Computed values

DFT (r2SCAN) predicts that orthorhombic HfCuSi (Pnma) has a bulk modulus K of 165 GPa.
DFT (r2SCAN) predicts that orthorhombic ZrCoP (Pnma) has a bulk modulus K of 206 GPa.